Y2GeSiO7 (space group Cm), +2% axial strain in the [001] direction by PBEsol (remark: doubtful) -> hole mass (harmonic mean over directions) 3.402 m_e